Computed values

| compound | symmetry | case | method | remark | result |
|---|---|---|---|---|---|
| BH3(ads) on bare monoclinic-phase HfO2(-111) | - | intact molecule, surface coverage 0.76 nm^-2 | r2SCAN+rVV10 | - | Bader charge on the adsorbate (net, positive for electron loss) 0.09 e; vacuum-level change caused by the adsorbate 0.19 eV |
| Mo | Im-3m | He migration by the interstitial mechanism, under 1 bar of He, as if the solution stayed dilute and no compound formed | r2SCAN+rVV10 + harmonic transition-state theory on rescaled r2SCAN geometries and vibrations | not checked against measurements; rough, as the barrier is comparable to kT | log10 P (permeability in atoms/m/s, T = 100 °C) -58.3; log10 P (permeability in atoms/m/s, T = 400 °C) -25.0; log10 P (permeability in atoms/m/s, T = 800 °C) -9.6 |